First-principles data

We ran CCSD(T)//ωB97X-D3(BJ) on the gas-phase dissociative electron attachment e⁻ + Hf(NEt2) → Hf + NEt2⁻ (remark: not checked against measurements; an atom's spin-orbit lowering may be too small) and found that its thermochemical threshold at 0 K is 3.26 eV.

When gas-phase NH₂⁺ formation via e⁻ + MoO₂(NH₂)₂ → MoO₂(NH₂) + NH₂⁺ + 2e⁻ is calculated with B2GP-PLYP-D3(BJ)//ωB97X-D3(BJ) (remark: not checked against measurements), the thermochemical threshold at 0 K is 14.94 eV.